First-principles data

1. hydroxylated tetragonal SrTiO3(001) surface with SrO termination in reconstructed form, carrying OH that bridge two Sr and lattice OH, after 1.7 HCl per nm² have adsorbed, surface unit cell of 1.21 nm²: r2SCAN+rVV10 (remark: a rebuilt layer, which a real surface needn't reach; from a provisional projection) ICOHP(H-O), mean for added H bonded to 1 O -8.81 eV, average H–O ICOBI of added H atoms coordinated to 1 O 0.69
2. fluorinated TiO2(anatase)(001), 4.7 nm⁻² terminal F, loaded with 3.1 nm⁻² HF, surface unit cell of 1.28 nm²: r2SCAN+rVV10 (remark: a rebuilt layer, which a real surface needn't reach; from a provisional projection) ICOHP(H-O), mean for added H bonded to 1 O -9.15 eV, average H–O ICOBI of added H atoms coordinated to 1 O 0.75
3. initially bare m-WO3(001) after adsorption of 3.7 HCl/nm², surface unit cell of 1.08 nm²: r2SCAN+rVV10 (remark: from a provisional projection) ICOHP(H-O), mean for added H bonded to 1 O -8.59 eV, average H–O ICOBI of added H atoms coordinated to 1 O 0.66
4. initially clean Cu2O(111) with 4.8 adsorbed HBr molecules per nm², surface unit cell of 1.24 nm²: r2SCAN+rVV10 (remark: a rebuilt layer, which a real surface needn't reach; from a provisional projection) ICOHP(H-O), mean for added H bonded to 1 O -8.72 eV, average H–O ICOBI of added H atoms coordinated to 1 O 0.70
5. rearranged amorphous SiO2 surface with free OH at an adsorbed HCl coverage of 5.5 nm⁻², surface unit cell of 1.45 nm²: r2SCAN+rVV10 (remark: a rebuilt layer, which a real surface needn't reach; from a provisional projection; one patch of a glass that a learned potential made) ICOHP(H-O), mean for added H bonded to 1 O -8.88 eV